Calculated properties

MgSb2O6 (P42/mnm) was studied in r2SCAN meta-GGA, where its vibrational free energy (50 K) equals 77 meV/atom, its vibrational free energy (100 K) equals 77 meV/atom, its vibrational free energy (200 K) equals 70 meV/atom, its vibrational free energy (298 K) equals 58 meV/atom, its vibrational free energy (600 K) equals -14 meV/atom and its vibrational free energy (1000 K) equals -164 meV/atom.